Simulation summary

crystal, symmetry, case, theory, remark, spin-up minus spin-down p occupation in the atom's PAW sphere [electrons]
bixbyite In₂O₃, -, "Mg_In center, charge +1, spin 1, on the In site with 6 O at a mean 2.19 Å, about C1 symmetry, nucleus: O with 1 Mg at 2.08 Å and 3 In at 2.19 to 2.32 Å, 3.39 Å from the atom with the most spin", HSE06, "a lower, rearranged state exists", 0.201
monoclinic HfO2, P21/c, "interstitial C, charge +3, spin 1/2, about C1 symmetry, nucleus: O with 4 Hf at 2.10 to 2.26 Å, 3.01 Å from the atom with the most spin", HSE06, this charge is never the stable one, 0.012
wurtzite AlN, "P6₃mc, No. 186", "As_N center, charge +1, spin 1/2, about C3v symmetry, nucleus: N with 4 Al at 1.88 to 1.91 Å, 3.19 Å from the atom with the most spin, mean of 3 alike", HSE06, -, 0.030
sapphire (Al₂O₃), -, "v_O-C_O associate, charge -1, spin 1/2, about C1 symmetry, nucleus: O with 4 Al at 1.88 to 1.99 Å, 1.95 Å from the atom with the most spin", HSE06, -, 0.016